Relaxed structures from a DFT study of these cases:
- MoO2Cl2 adsorbed on a full inhibitor layer of aniline (bound by aniline → C6H6N* + ½ H2; 4.3 per nm²) on bare NiAl(110)
- the reaction MoO2Cl2 → MoOCl2* + O* at a full inhibitor layer of aniline (bound by aniline → C6H6N* + ½ H2; 4.3 per nm²) on bare NiAl(110)
- the reaction [C6H6N]* + MoO2Cl2 → Cl* + [C6H6N]MoO2Cl at a full inhibitor layer of aniline (bound by aniline → C6H6N* + ½ H2; 4.3 per nm²) on bare NiAl(110)
- the reaction MoO2Cl2 → MoO2Cl* + Cl* at a full inhibitor layer of aniline (bound by aniline → C6H6N* + ½ H2; 4.3 per nm²) on bare NiAl(110)
- MoO2Cl2 adsorbed on a full inhibitor layer of aniline (bound by aniline → C6H6N* + ½ H2; 4.3 per nm²), less one molecule per cell, on bare NiAl(110)

They can include metastable forms and reference structures, such as a clean host or a free molecule. Learned potentials proposed many of the starting structures, and made any amorphous part.

A slab (Al32C24Cl2H24MoN4Ni32O2, net moment 1.7 μB), relaxed in r2SCAN+rVV10 with the first 32 atoms held:
121
Lattice="11.4299 0 0 -5.7149 8.0822 0 0 0 30" pbc="T T F"
Al 1.429 0 6
Al 4.286 0 6
Al 7.144 0 6
Al 10.001 0 6
Ni 0 2.021 6
Ni 2.857 2.021 6
Ni 5.715 2.021 6
Ni 8.572 2.021 6
Al -1.429 4.041 6
Al 1.429 4.041 6
Al 4.286 4.041 6
Al 7.144 4.041 6
Ni -2.857 6.062 6
Ni 0 6.062 6
Ni 2.857 6.062 6
Ni 5.715 6.062 6
Ni 0 0 8.021
Ni 2.857 0 8.021
Ni 5.715 0 8.021
Ni 8.572 0 8.021
Al -1.429 2.021 8.021
Al 1.429 2.021 8.021
Al 4.286 2.021 8.021
Al 7.144 2.021 8.021
Ni -2.857 4.041 8.021
Ni 0 4.041 8.021
Ni 2.858 4.041 8.021
Ni 5.715 4.041 8.021
Al -4.286 6.062 8.021
Al -1.429 6.062 8.021
Al 1.429 6.062 8.021
Al 4.286 6.062 8.021
Al 4.292 4.041 9.933
Al 10.017 0.016 9.986
Ni 2.886 1.981 9.975
Ni 5.624 1.992 10.043
Al 1.495 4.04 9.97
Al 7.124 4.02 10.046
Ni 2.861 6.074 9.977
Al -1.395 8.03 9.989
Al -4.32 8.075 10.032
Al 7.127 0.03 10.086
Ni 8.615 2.038 10.094
Ni -0.002 2.064 10.132
Al -1.398 4.083 10.101
Ni -2.957 6.043 10.062
Ni 5.665 6.068 10.093
Ni 0.153 6.094 10.188
Ni 2.947 0.049 11.837
Ni 8.667 0.217 11.899
Ni 3.03 3.782 11.89
Ni 5.588 3.95 11.907
Ni 0.327 4.156 11.92
Ni 11.368 0.037 11.957
Al 7.056 2.056 11.992
Al -1.515 6.073 11.966
Ni 5.523 0.125 12.14
Al 1.461 1.941 12.066
Ni 8.469 4.092 12.074
Al 4.161 5.916 12.083
Al -1.4 2.154 12.22
Al 7.027 5.968 12.214
Al 1.268 6.443 12.846
Al 4.192 1.956 12.945
O 2.991 6.785 13.089
N -4.999 7.136 13.601
N -1.916 3.356 13.682
O 0.679 4.974 13.666
H -4.251 7.82 13.745
H -1.109 3.958 13.848
N 0.52 7.774 14.005
Mo 2.27 3.855 14.092
H 6.992 0.326 14.243
H 7.005 2.589 14.377
Cl 0.927 2.015 14.496
H -1.885 6.535 14.468
N 4.04 2.553 14.799
H 4.749 3.285 14.889
C 5.933 6.861 14.922
H 10.228 0.386 14.956
C 9.026 3.015 14.969
C 7.721 2.582 15.196
H 7.207 5.159 15.164
C -0.016 7.294 15.226
C -1.226 6.613 15.331
H 2.682 0.323 15.543
C 5.01 7.702 15.54
C 6.503 5.822 15.655
Cl 2.942 5.255 15.754
H -0.566 3.562 15.943
C 3.758 2.083 16.121
C -1.558 3.155 16.079
H 1.743 7.886 16.293
C 2.993 0.948 16.366
C 0.77 7.423 16.377
C 7.287 2.268 16.477
C -1.629 6.088 16.549
H 6.27 1.938 16.628
H -2.581 5.586 16.617
C 4.729 7.555 16.891
C 6.212 5.672 17.006
H 4.783 3.721 17.052
C 4.189 2.834 17.222
H 9.738 0.147 17.361
C -1.993 2.838 17.356
C 8.141 2.384 17.566
H 6.69 4.875 17.565
C 5.337 6.549 17.632
C 0.354 6.913 17.595
C 2.628 0.603 17.659
C -0.852 6.234 17.689
H -3.693 7.801 17.811
H -1.31 2.966 18.188
C 3.842 2.478 18.515
H 0.994 7.026 18.463
H 7.788 2.138 18.561
H -1.193 5.835 18.636
C 3.042 1.365 18.743
H 5.116 6.44 18.688
H 4.189 3.086 19.343
H 2.753 1.089 19.75

A slab (Al32C24Cl2H24MoN4Ni32O2), relaxed in r2SCAN+rVV10 with the first 32 atoms held:
121
Lattice="11.4299 0 0 -5.7149 8.0822 0 0 0 30" pbc="T T F"
Al 1.429 0 6
Al 4.286 0 6
Al 7.144 0 6
Al 10.001 0 6
Ni 0 2.021 6
Ni 2.857 2.021 6
Ni 5.715 2.021 6
Ni 8.572 2.021 6
Al -1.429 4.041 6
Al 1.429 4.041 6
Al 4.286 4.041 6
Al 7.144 4.041 6
Ni -2.857 6.062 6
Ni 0 6.062 6
Ni 2.857 6.062 6
Ni 5.715 6.062 6
Ni 0 0 8.021
Ni 2.857 0 8.021
Ni 5.715 0 8.021
Ni 8.572 0 8.021
Al -1.429 2.021 8.021
Al 1.429 2.021 8.021
Al 4.286 2.021 8.021
Al 7.144 2.021 8.021
Ni -2.857 4.041 8.021
Ni 0 4.041 8.021
Ni 2.858 4.041 8.021
Ni 5.715 4.041 8.021
Al -4.286 6.062 8.021
Al -1.429 6.062 8.021
Al 1.429 6.062 8.021
Al 4.286 6.062 8.021
Al 7.157 4.017 9.934
Al -1.409 8.056 9.948
Al 1.405 0.005 10.027
Ni 2.921 2.027 10.02
Ni 5.7 2.028 10.05
Al -1.418 4.047 10.009
Al 1.426 4.005 10.018
Al 4.288 4.049 10
Ni 5.809 6.066 10.042
Al 1.434 8.078 10.038
Ni -0.081 1.998 10.09
Ni 8.573 2.001 10.134
Ni 2.771 6.022 10.086
Ni -2.869 6.051 10.098
Al 4.249 8.056 10.063
Ni 0.003 6.052 10.177
Ni 2.955 0.059 11.796
Ni 8.509 3.954 11.841
Ni 5.821 4.104 11.826
Ni 0.025 3.911 11.915
Al 4.331 6.03 11.898
Ni -0.092 8.074 11.893
Ni 8.472 0.02 12.04
Ni 11.39 0.047 12.029
Al 1.446 1.986 11.965
Ni 2.902 4.044 11.956
Al 7.078 2.022 12.147
Al 4.304 2.008 12.223
Al -1.484 6.076 12.245
Al 1.454 6.012 12.299
Al 9.961 1.956 12.357
Al -4.304 6.124 12.401
O -2.868 5.319 13.252
N 3.708 3.128 13.667
N 2.278 7.055 13.738
N -4.991 7.317 13.751
H 4.339 3.899 13.873
Cl -0.024 4.859 13.93
H -4.296 8.045 13.916
H 3.193 6.706 14.017
O 9.702 2.23 14.202
H -0.301 7.873 14.183
Mo 8.454 3.481 14.316
H 3.337 0.675 14.691
H 6.151 2.358 14.941
C 3.043 2.793 14.88
H 5.898 4.96 14.957
C 5.83 7.109 15.025
C 1.629 7.333 14.973
C 0.275 7.64 15.081
C 2.945 1.472 15.317
H -0.084 1.127 15.415
N 7.024 2.639 15.372
H 2.636 4.839 15.369
C 5.667 5.831 15.56
C 2.582 3.815 15.711
C 11.266 0.133 15.835
Cl -2.595 4.938 16.111
H 3.396 6.881 16.069
C 2.342 7.092 16.144
C -0.358 7.545 16.309
H -1.421 7.696 16.367
C 2.442 1.193 16.584
C 6.987 2.425 16.756
H 2.386 0.165 16.922
H 4.84 2.479 16.855
C 5.34 5.668 16.903
H 9.11 2.218 16.98
C 2.079 3.532 16.97
C 5.24 8.046 17.175
H 5.268 4.672 17.314
C 2.019 2.217 17.419
C 5.758 2.374 17.424
C 1.715 7.047 17.379
C 8.158 2.236 17.495
C 0.346 7.23 17.464
H 1.735 4.349 17.594
C 5.161 6.772 17.725
H 10.788 0.836 17.795
H 2.308 6.852 18.266
H 1.634 1.99 18.405
H -0.17 7.164 18.414
C 5.705 2.201 18.797
H 4.943 6.637 18.777
C 8.1 2.059 18.868
H 4.739 2.176 19.29
H 9.019 1.92 19.427
C 6.876 2.051 19.531
H 6.837 1.916 20.605

A slab (Al32C18ClH18N3Ni32), relaxed in r2SCAN+rVV10 with the first 32 atoms held:
104
Lattice="11.4299 0 0 -5.7149 8.0822 0 0 0 30" pbc="T T F"
Al 1.429 0 6
Al 4.286 0 6
Al 7.144 0 6
Al 10.001 0 6
Ni 0 2.021 6
Ni 2.857 2.021 6
Ni 5.715 2.021 6
Ni 8.572 2.021 6
Al -1.429 4.041 6
Al 1.429 4.041 6
Al 4.286 4.041 6
Al 7.144 4.041 6
Ni -2.857 6.062 6
Ni 0 6.062 6
Ni 2.857 6.062 6
Ni 5.715 6.062 6
Ni 0 0 8.021
Ni 2.857 0 8.021
Ni 5.715 0 8.021
Ni 8.572 0 8.021
Al -1.429 2.021 8.021
Al 1.429 2.021 8.021
Al 4.286 2.021 8.021
Al 7.144 2.021 8.021
Ni -2.857 4.041 8.021
Ni 0 4.041 8.021
Ni 2.858 4.041 8.021
Ni 5.715 4.041 8.021
Al -4.286 6.062 8.021
Al -1.429 6.062 8.021
Al 1.429 6.062 8.021
Al 4.286 6.062 8.021
Al 1.402 0.002 10.04
Al 4.303 0.012 9.951
Al 7.156 0.006 10.045
Ni -0.029 1.991 9.995
Ni 5.704 2.046 10.016
Al -1.437 4.042 10.04
Al 1.425 4.017 10.028
Al 4.255 4.046 10.017
Al 7.211 4.038 10.005
Ni 5.768 6.055 10.006
Ni 2.883 2.029 10.056
Ni 8.573 1.996 10.073
Ni 2.757 6.041 10.085
Ni -2.829 6.085 10.115
Ni -0.003 6.066 10.083
Al 4.266 8.06 10.068
Ni 2.951 0.075 11.824
Ni 5.79 4.092 11.81
Ni 5.621 0.068 11.869
Ni 0.023 4.056 11.913
Al 4.298 6.045 11.91
Al 1.377 2.033 12.015
Ni -2.829 4.034 12.032
Ni 2.839 4.078 12.03
Ni -0.005 0.021 12.069
Ni 8.521 0.05 12.073
Al -1.409 1.999 12.084
Al 7.104 2.071 12.088
Al -4.285 6.072 12.167
Al -1.408 6.141 12.207
Al 4.318 2.053 12.257
Al 1.396 6.071 12.27
N 3.577 3.098 13.692
N -4.929 7.06 13.68
N 2.137 7.123 13.724
H -4.313 7.789 14.036
H 4.199 3.813 14.066
Cl -2.138 4.949 14.13
H 2.95 6.683 14.157
H 8.308 1.516 14.649
H 6.398 4.554 14.616
H 3.566 0.65 14.761
C 2.741 2.633 14.752
C 5.704 6.584 14.761
C 1.443 7.795 14.788
H 1.764 4.517 15.003
C 5.741 5.238 15.146
H 10.581 0.426 15.178
C 7.517 1.001 15.185
C 2.841 1.318 15.215
H 0.154 6.128 15.194
C 1.841 3.502 15.373
C 0.444 7.128 15.497
C 4.898 7.469 15.484
C 4.964 4.791 16.211
C 2.049 0.886 16.276
C 6.893 1.611 16.267
C 1.058 3.069 16.434
H 4.985 3.741 16.481
H 7.195 2.611 16.558
C 4.143 7.02 16.561
C -0.178 7.737 16.58
H -3.581 7.944 16.622
C 1.157 1.758 16.888
H 0.361 3.758 16.898
C 4.162 5.677 16.921
C 5.9 0.939 16.971
H -0.957 7.206 17.115
H 3.517 7.72 17.102
H 0.535 1.412 17.706
H 3.549 5.321 17.74
H 5.406 1.412 17.812

A slab (Al32C18Cl2H18MoN3Ni32O2), relaxed in r2SCAN+rVV10 with the first 32 atoms held:
108
Lattice="11.4299 0 0 -5.7149 8.0822 0 0 0 25" pbc="T T F"
Al 1.429 0 6
Al 4.286 0 6
Al 7.144 0 6
Al 10.001 0 6
Ni 0 2.021 6
Ni 2.857 2.021 6
Ni 5.715 2.021 6
Ni 8.572 2.021 6
Al -1.429 4.041 6
Al 1.429 4.041 6
Al 4.286 4.041 6
Al 7.144 4.041 6
Ni -2.857 6.062 6
Ni 0 6.062 6
Ni 2.857 6.062 6
Ni 5.715 6.062 6
Ni 0 0 8.021
Ni 2.857 0 8.021
Ni 5.715 0 8.021
Ni 8.572 0 8.021
Al -1.429 2.021 8.021
Al 1.429 2.021 8.021
Al 4.286 2.021 8.021
Al 7.144 2.021 8.021
Ni -2.857 4.041 8.021
Ni 0 4.041 8.021
Ni 2.858 4.041 8.021
Ni 5.715 4.041 8.021
Al -4.286 6.062 8.021
Al -1.429 6.062 8.021
Al 1.429 6.062 8.021
Al 4.286 6.062 8.021
Al 7.13 0.039 9.969
Al 10.032 0.008 10.002
Ni 5.634 2.034 10.038
Ni 8.617 2.036 10.036
Al -1.446 4.044 10.037
Al 1.478 4.027 9.984
Al 7.146 4.045 9.996
Al 4.237 4.076 10.039
Ni 5.751 6.082 10.033
Al -1.419 8.064 9.979
Al 1.448 0.012 10.097
Ni -0.002 2.023 10.087
Ni 2.888 2.03 10.073
Ni -2.877 6.077 10.102
Ni 0.049 6.06 10.146
Ni 2.769 6.092 10.052
Ni 8.565 0.043 11.827
Ni 0.119 4.079 11.801
Ni 5.756 0.166 11.894
Ni 5.699 4.106 11.861
Al 4.25 6.106 11.939
Ni 11.355 0.043 12.032
Ni 3.094 0.134 11.992
Al 7.114 2.085 11.967
Ni 8.481 4.005 11.983
Al 1.455 1.999 12.079
Ni 2.782 4.081 12.082
Al -1.498 5.939 12.073
Al 7.128 6.06 12.202
Al -1.42 2.018 12.255
Al 4.293 2.175 12.326
Al 1.4 6.217 12.531
N -5.008 7.099 13.644
O 0.463 7.51 13.594
N -2.035 3.118 13.691
N 2.235 5.048 13.813
H -1.423 3.893 13.94
O -1.561 5.956 13.908
H -4.337 7.785 13.983
Mo -1.369 7.761 14.054
H 3.086 5.447 14.216
H 8.373 0.724 14.415
H 5.879 4.602 14.507
Cl 4.802 2.086 14.611
H 2.069 2.454 14.637
C 5.61 6.72 14.752
C 8.633 2.818 14.853
C 1.513 4.504 14.944
C 8.155 1.533 15.109
C 5.406 5.383 15.094
H 10.902 0.673 15.268
C 1.507 3.148 15.253
H -2.683 4.834 15.589
H 0.92 6.448 15.602
C 5.058 7.718 15.558
C 8.385 3.831 15.788
C 0.879 5.389 15.819
Cl -2.726 7.839 15.956
C 4.659 5.057 16.224
C 7.447 1.27 16.276
C 0.87 2.688 16.403
H 7.091 0.264 16.465
H 4.509 4.015 16.478
H 0.919 1.635 16.647
C 4.352 7.389 16.703
C 0.217 4.929 16.947
C 7.687 3.557 16.952
C 4.14 6.055 17.037
C 7.21 2.273 17.205
C 0.208 3.571 17.243
H 9.662 0.099 17.322
H -0.293 5.636 17.592
H 7.502 4.358 17.657
H 3.569 5.794 17.92
H 6.657 2.059 18.111
H -0.304 3.205 18.125

A slab (Al32C18Cl2H18MoN3Ni32O2), relaxed in r2SCAN+rVV10 with the first 32 atoms held:
108
Lattice="11.4299 0 0 -5.7149 8.0822 0 0 0 25" pbc="T T F"
Al 1.429 0 6
Al 4.286 0 6
Al 7.144 0 6
Al 10.001 0 6
Ni 0 2.021 6
Ni 2.857 2.021 6
Ni 5.715 2.021 6
Ni 8.572 2.021 6
Al -1.429 4.041 6
Al 1.429 4.041 6
Al 4.286 4.041 6
Al 7.144 4.041 6
Ni -2.857 6.062 6
Ni 0 6.062 6
Ni 2.857 6.062 6
Ni 5.715 6.062 6
Ni 0 0 8.021
Ni 2.857 0 8.021
Ni 5.715 0 8.021
Ni 8.572 0 8.021
Al -1.429 2.021 8.021
Al 1.429 2.021 8.021
Al 4.286 2.021 8.021
Al 7.144 2.021 8.021
Ni -2.857 4.041 8.021
Ni 0 4.041 8.021
Ni 2.858 4.041 8.021
Ni 5.715 4.041 8.021
Al -4.286 6.062 8.021
Al -1.429 6.062 8.021
Al 1.429 6.062 8.021
Al 4.286 6.062 8.021
Al 7.113 0.029 10
Al 10.025 0 10
Ni 5.657 2.038 10.05
Ni 8.603 2.03 10.036
Al -1.469 4.043 10.023
Al 1.463 4.032 9.982
Al 7.164 4.044 10.003
Al 4.252 4.069 10.036
Ni 2.788 6.083 10.02
Ni 5.777 6.074 10.027
Al -1.401 8.081 10.008
Al 1.446 0.014 10.084
Ni -0.026 2.015 10.074
Ni 2.893 2.035 10.072
Ni -2.859 6.088 10.132
Ni -0.005 6.058 10.116
Ni 8.57 0.027 11.841
Ni 0.046 4.033 11.779
Ni 5.738 4.088 11.862
Al 4.282 6.082 11.917
Ni 11.348 0.043 12.017
Ni 3.056 0.136 11.974
Ni 5.792 0.072 12.026
Al 7.123 2.06 11.998
Ni 8.523 4.013 12.003
Ni 2.769 4.082 12.038
Al 1.434 2.002 12.05
Al -1.472 5.987 12.156
Al 1.445 6.125 12.201
Al 7.136 6.062 12.229
Al 9.981 1.996 12.285
Al 4.269 2.186 12.288
N 6.388 7.118 13.642
N -2.018 3.134 13.724
N 2.165 5.158 13.706
O 0.196 8.03 13.92
H -1.345 3.86 13.965
O -1.551 6.046 13.986
H -4.389 7.823 13.977
H 2.965 5.667 14.087
Mo -1.554 7.873 14.136
H 8.065 0.898 14.424
H 1.546 2.61 14.519
Cl 4.333 2.323 14.58
H 5.917 4.658 14.646
C 5.555 6.774 14.749
C 8.622 2.926 14.888
C 1.438 4.723 14.875
H 10.74 0.737 15.109
C 7.954 1.725 15.119
C 1.174 3.391 15.172
C 5.406 5.456 15.175
C 4.936 7.8 15.469
H 1.295 6.734 15.578
H -2.388 4.884 15.667
C 8.527 3.948 15.842
C 1.062 5.7 15.8
Cl -2.888 7.909 16.051
C 7.186 1.561 16.268
C 4.66 5.177 16.318
H 6.662 0.626 16.426
C 0.531 3.044 16.359
H 0.368 1.998 16.588
H 4.554 4.149 16.641
C 4.227 7.52 16.625
C 7.779 3.766 16.993
C 0.413 5.358 16.975
C 4.086 6.203 17.054
H 9.481 0.249 17.177
C 7.097 2.573 17.213
C 0.143 4.024 17.26
H 7.714 4.575 17.711
H 0.117 6.137 17.668
H 3.516 5.977 17.947
H 6.499 2.435 18.106
H -0.364 3.749 18.177

A slab (Al32C18Cl2H18MoN3Ni32O2, net moment 0.8 μB), relaxed in r2SCAN+rVV10 with the first 32 atoms held:
108
Lattice="11.4299 0 0 -5.7149 8.0822 0 0 0 25" pbc="T T F"
Al 1.429 0 6
Al 4.286 0 6
Al 7.144 0 6
Al 10.001 0 6
Ni 0 2.021 6
Ni 2.857 2.021 6
Ni 5.715 2.021 6
Ni 8.572 2.021 6
Al -1.429 4.041 6
Al 1.429 4.041 6
Al 4.286 4.041 6
Al 7.144 4.041 6
Ni -2.857 6.062 6
Ni 0 6.062 6
Ni 2.857 6.062 6
Ni 5.715 6.062 6
Ni 0 0 8.021
Ni 2.857 0 8.021
Ni 5.715 0 8.021
Ni 8.572 0 8.021
Al -1.429 2.021 8.021
Al 1.429 2.021 8.021
Al 4.286 2.021 8.021
Al 7.144 2.021 8.021
Ni -2.857 4.041 8.021
Ni 0 4.041 8.021
Ni 2.858 4.041 8.021
Ni 5.715 4.041 8.021
Al -4.286 6.062 8.021
Al -1.429 6.062 8.021
Al 1.429 6.062 8.021
Al 4.286 6.062 8.021
Al 7.13 0.038 9.969
Al 10.034 0.007 10.001
Ni 5.634 2.035 10.04
Ni 8.617 2.032 10.033
Al -1.446 4.043 10.04
Al 1.477 4.029 9.984
Al 7.145 4.043 9.994
Al 4.238 4.077 10.039
Ni 5.752 6.082 10.033
Al -1.419 8.065 9.981
Al 1.449 0.013 10.095
Ni -0.003 2.022 10.085
Ni 2.887 2.035 10.07
Ni -2.878 6.074 10.103
Ni 0.048 6.059 10.148
Ni 2.77 6.093 10.052
Ni 8.569 0.043 11.827
Ni 0.123 4.082 11.802
Ni 5.759 0.157 11.893
Ni 5.702 4.101 11.861
Al 4.252 6.105 11.939
Ni 11.36 0.044 12.032
Ni 3.085 0.137 11.979
Al 7.115 2.079 11.968
Ni 8.473 4.002 11.98
Al 1.454 2.001 12.078
Ni 2.782 4.079 12.081
Al -1.502 5.952 12.075
Al 7.126 6.059 12.204
Al -1.419 2.02 12.253
Al 4.29 2.164 12.328
Al 1.407 6.22 12.536
N -5.003 7.102 13.645
O 0.473 7.508 13.604
N -2.038 3.12 13.685
N 2.238 5.042 13.813
H -1.438 3.907 13.931
O -1.564 5.939 13.89
H -4.327 7.783 13.985
Mo -1.347 7.755 14.087
H 3.091 5.437 14.216
H 8.372 0.726 14.412
H 5.881 4.607 14.512
Cl 4.788 2.103 14.605
H 2.06 2.446 14.633
C 8.631 2.82 14.848
C 5.614 6.726 14.754
C 1.515 4.499 14.946
C 8.153 1.535 15.105
C 5.408 5.389 15.096
H 10.906 0.679 15.265
C 1.504 3.142 15.253
H -2.683 4.836 15.584
H 0.938 6.445 15.611
C 5.061 7.725 15.557
C 8.385 3.834 15.784
C 0.89 5.386 15.825
Cl -2.707 7.805 15.987
C 4.66 5.065 16.228
C 7.444 1.273 16.272
C 0.87 2.684 16.405
H 7.088 0.267 16.461
H 4.51 4.024 16.483
H 0.917 1.63 16.649
C 4.356 7.399 16.704
C 7.687 3.559 16.947
C 0.229 4.927 16.954
C 4.143 6.065 17.04
C 7.208 2.276 17.2
C 0.215 3.569 17.248
H 9.667 0.11 17.321
H -0.275 5.636 17.601
H 7.502 4.362 17.653
H 3.573 5.806 17.924
H 6.654 2.063 18.107
H -0.295 3.205 18.132
